{"formula": "WFeIr2", "sg": "I4/mmm", "case": "(100) surface, 3.8 Å film", "xc": "PBEsol", "average nearest-neighbour interatomic distance [Å]": 2.523, "separation of the film's two opposite outermost atomic planes [Å]": 1.861, "minimum interatomic distance [Å]": 2.500}
{"formula": "(110)-oriented cubic Mg-Ru-Ni-Al compound MgRuNiAl surface", "sg": "F4̄3m", "case": "16.8-Å-thick slab", "xc": "r2SCAN", "average nearest-neighbour interatomic distance [Å]": 2.538, "separation of the film's two opposite outermost atomic planes [Å]": 15.36, "minimum interatomic distance [Å]": 2.462}
{"formula": "Nb4WSi3", "sg": "I4/mcm", "case": "(101) surface, 11.2 Å film", "xc": "r2SCAN", "average nearest-neighbour interatomic distance [Å]": 2.588, "separation of the film's two opposite outermost atomic planes [Å]": 9.986, "minimum interatomic distance [Å]": 2.528}
{"formula": "(100)-oriented orthorhombic Ba₂HgSbBi surface", "sg": "Cmc2₁", "case": "7.4-Å-thick slab", "xc": "r2SCAN", "average nearest-neighbour interatomic distance [Å]": 3.107, "separation of the film's two opposite outermost atomic planes [Å]": 6.624, "minimum interatomic distance [Å]": 2.732}
{"formula": "FeSi2", "sg": "P4/mmm", "case": "(110) surface, 11.4 Å film", "xc": "r2SCAN", "average nearest-neighbour interatomic distance [Å]": 2.282, "separation of the film's two opposite outermost atomic planes [Å]": 9.748, "minimum interatomic distance [Å]": 2.234}
{"formula": "Ti2IrGe2", "sg": "P4/mnc", "case": "(100) surface, 9.6 Å film", "xc": "r2SCAN", "average nearest-neighbour interatomic distance [Å]": 2.538, "separation of the film's two opposite outermost atomic planes [Å]": 8.614, "minimum interatomic distance [Å]": 2.454}
{"formula": "(101̄0)-oriented trigonal Mn-Co compound MnCo surface", "sg": "P3̄m1", "case": "8.5-Å-thick slab", "xc": "PBEsol", "remark": "doubtful", "average nearest-neighbour interatomic distance [Å]": 2.384, "separation of the film's two opposite outermost atomic planes [Å]": 6.983, "minimum interatomic distance [Å]": 2.375}
{"formula": "BaI4", "sg": "P-1", "case": "(100) surface, 11.5 Å film", "xc": "r2SCAN", "average nearest-neighbour interatomic distance [Å]": 3.118, "separation of the film's two opposite outermost atomic planes [Å]": 10.63, "minimum interatomic distance [Å]": 2.921}
{"formula": "(101̄0)-oriented trigonal Ti-Ta-Nb-Ru compound Ti₃TaNb₂Ru₆ surface", "sg": "P3̄m1", "case": "11.4-Å-thick slab", "xc": "r2SCAN", "average nearest-neighbour interatomic distance [Å]": 2.569, "separation of the film's two opposite outermost atomic planes [Å]": 10.05, "minimum interatomic distance [Å]": 2.390}
{"formula": "(100)-oriented gamma-SrRh₂As₂ surface", "case": "6.0-Å-thick slab", "xc": "r2SCAN", "average nearest-neighbour interatomic distance [Å]": 2.570, "separation of the film's two opposite outermost atomic planes [Å]": 4.344, "minimum interatomic distance [Å]": 2.335}
{"formula": "Pd6Sn2Si", "case": "(10-10) film, about 12 Å thick (on the ordered crystal's own axes), with Pt for the outermost Pd", "xc": "PBEsol", "average nearest-neighbour interatomic distance [Å]": 2.520, "z_max − z_min of the atomic positions [Å]": 10.22, "nearest-neighbor distance between a substituted site and the rest of the film [Å]": 2.446}
{"formula": "(111)-oriented cubic La-Ni-Ga compound La₂NiGa₆ surface", "sg": "Fm3̄m", "case": "20.4-Å-thick slab", "xc": "r2SCAN", "average nearest-neighbour interatomic distance [Å]": 2.635, "separation of the film's two opposite outermost atomic planes [Å]": 18.14, "minimum interatomic distance [Å]": 2.470}
{"formula": "Mn-Bi compound Mn₂Bi₃", "case": "slab model of the (0001) surface, ≈9 Å thick, Mn → Re substitution at the outermost Mn sites", "xc": "PBEsol", "remark": "doubtful: the pseudopotential, basis or grid may have caused an error", "average nearest-neighbour interatomic distance [Å]": 2.536, "z_max − z_min of the atomic positions [Å]": 7.272, "nearest-neighbor distance between a substituted site and the rest of the film [Å]": 2.101}
{"formula": "(110)-oriented tetragonal Ta-Rh-Ga compound TaRh₅Ga₄ surface", "sg": "P4/mmm", "case": "8.3-Å-thick slab", "xc": "r2SCAN", "average nearest-neighbour interatomic distance [Å]": 2.567, "separation of the film's two opposite outermost atomic planes [Å]": 6.650, "minimum interatomic distance [Å]": 2.500}
{"formula": "(110)-oriented Heusler HfPd₂Sn surface", "case": "9.2-Å-thick slab", "xc": "r2SCAN", "average nearest-neighbour interatomic distance [Å]": 2.761, "separation of the film's two opposite outermost atomic planes [Å]": 7.223, "minimum interatomic distance [Å]": 2.733}
{"formula": "hexagonal Hf₆CuAs₂ (hafnium copper arsenide)", "sg": "P6̄2m", "case": "(101̄0) surface plane, 12.7-Å-thick slab", "xc": "r2SCAN", "average nearest-neighbour interatomic distance [Å]": 2.707, "separation of the film's two opposite outermost atomic planes [Å]": 11.09, "minimum interatomic distance [Å]": 2.591}
{"formula": "tetragonal rubidium uranate (Rb₂UO₄)", "sg": "I4/mmm", "case": "(100) surface plane, 6.5-Å-thick slab", "xc": "HSE06", "average nearest-neighbour interatomic distance [Å]": 2.216, "separation of the film's two opposite outermost atomic planes [Å]": 4.451, "minimum interatomic distance [Å]": 1.833}
{"formula": "K2Li3Br5", "sg": "C2/m", "case": "(010) surface, 4.2 Å film", "xc": "HSE06", "average nearest-neighbour interatomic distance [Å]": 2.601, "separation of the film's two opposite outermost atomic planes [Å]": 3.917, "minimum interatomic distance [Å]": 2.431}
{"formula": "NpO2F2", "sg": "R-3m", "case": "sheet, 3 layers", "xc": "rVV10", "average nearest-neighbour interatomic distance [Å]": 2.043, "z_max − z_min of the atomic positions [Å]": 13.53, "avg. interlayer spacing [Å]": 4.990}
{"formula": "Ag5Al4", "sg": "I4/mmm", "case": "(100) surface, 8.7 Å film", "xc": "r2SCAN", "average nearest-neighbour interatomic distance [Å]": 2.769, "separation of the film's two opposite outermost atomic planes [Å]": 7.397, "minimum interatomic distance [Å]": 2.715}
{"formula": "tetragonal Cr₈N (chromium nitride)", "sg": "P4₂/mnm", "case": "(100) surface plane, 16.5-Å-thick slab", "xc": "r2SCAN", "average nearest-neighbour interatomic distance [Å]": 2.104, "separation of the film's two opposite outermost atomic planes [Å]": 15.04, "minimum interatomic distance [Å]": 1.839}
{"formula": "tetragonal Ba₂ScO₄ (barium scandium oxide)", "sg": "I4/mmm", "case": "(100) surface plane, 4.1-Å-thick slab", "xc": "r2SCAN", "average nearest-neighbour interatomic distance [Å]": 2.215, "separation of the film's two opposite outermost atomic planes [Å]": 2.622, "minimum interatomic distance [Å]": 1.998}
{"formula": "(101)-oriented tetragonal Ga-Sn-Bi compound Ga₂Sn₂Bi surface", "sg": "I4/mmm", "case": "11.2-Å-thick slab", "xc": "r2SCAN", "average nearest-neighbour interatomic distance [Å]": 2.776, "separation of the film's two opposite outermost atomic planes [Å]": 11.30, "minimum interatomic distance [Å]": 2.628}
{"formula": "(110)-oriented orthorhombic Au-Cu-Zn compound AuCu₂Zn surface", "sg": "Pmm2", "case": "10.8-Å-thick slab", "xc": "r2SCAN", "average nearest-neighbour interatomic distance [Å]": 2.542, "separation of the film's two opposite outermost atomic planes [Å]": 8.963, "minimum interatomic distance [Å]": 2.482}